cubic titanium mononitride (TiN) [Fm-3m, cubic], substrate-free layer, 5.08 nm thick, parallel to the (100) plane, decomposed using atomic-sphere projections, conduction along [011] at 300 K, film of 24 atomic planes | r²SCAN | proportion of conductance from surface states in the ballistic limit (weight within 5 Å of the surface exceeding 75%): 0.0 %